First-principles data

According to r²SCAN+SOC, Si-site Al (Al_{Si}) in Hf4SiN2 [Cmcm] (substituted fraction x = 1/4) has a density of states within about 0.4 eV of the Fermi level of 0.364 states/eV per atom.
According to revTPSS, C49-titanium disilicide has a density of states within about 0.4 eV of the Fermi level of 0.286 states/eV per atom.
At the r²SCAN level, a neutral Ir vacancy in BaIr2O6 [P-31m] (27-atom cell) shows a density of states within about 0.4 eV of the Fermi level of 0.555 states/eV per atom.
According to r²SCAN, a neutral vacancy on the Rh sublattice (V_{Rh}) in MgTaRh2 [I4/mmm] (calculated in a cell of 32 atoms) has a density of states within about 0.4 eV of the Fermi level of 0.390 states/eV per atom.
According to r²SCAN, AgCu2SbSe4 [I-42m] has a density of states within about 0.4 eV of the Fermi level of 0.234 states/eV per atom.
At the GGA-PBEsol level, Sn-site In (In_{Sn}) (site 2 of 2) in CuSn2Sb3 [Cc] (substituted fraction x = 1/12) shows a density of states within about 0.4 eV of the Fermi level of 0.193 states/eV per atom.
At the HSEsol level, Ti3SiO [Cmcm] shows a density of states within about 0.4 eV of the Fermi level of 0.318 states/eV per atom.
At the HSE12s level, a neutral Al-on-Au antisite (13-fold site) in MgAu8Al2 [P-1] (33-atom cell) shows a density of states within about 0.4 eV of the Fermi level of 0.201 states/eV per atom.
At the r²SCAN level, C-site Si (Si_{C}) in TiNb3CN3 [Pm-3m] (substituted fraction x = 1/4) shows a density of states within about 0.4 eV of the Fermi level of 0.431 states/eV per atom.
According to HSE06, NbV2Ir5 [Amm2] has a density of states within about 0.4 eV of the Fermi level of 0.511 states/eV per atom and an energy of mixing from V3Ir5 and Nb3Ir5 in the Amm2 structure of 3.033 meV/atom.
According to HSEsol, a neutral vacancy on the Sn sublattice (V_{Sn}) (4-fold site) in Sr2Rh4Sn3Bi [P-4m2] (calculated in a cell of 30 atoms) has a density of states within about 0.4 eV of the Fermi level of 0.462 states/eV per atom.
According to GGA-PBEsol, Al-site Mg (Mg_{Al}) in D03 Cu3Al (substituted fraction x = 1/8) has a density of states within about 0.4 eV of the Fermi level of 0.273 states/eV per atom.